compound & space group & case & functional & V/N [Å³ per atom] \\
\hline
Hf$_6$CN$_5$ & C2/m & [100] axis strained uniaxially by +1.6% & PBE & 11.9 \\